DFT (PBEsol) gives Sc2Ge (P4/nmm) a K$_0$ of 83 GPa. DFT (r2SCAN) predicts that InBPSb (P3m1) has a K$_0$ of 77 GPa.